Computed values

Q: What does derived from G0W0 from r2SCAN (with r2SCAN's spin-orbit coupling added) give for demicheleite-(Br) (bismuth sulfide bromide)?
A: The computed distance of the quasiparticle gap (G₀W₀ with SOC) from 2.3 eV is 0.05 eV.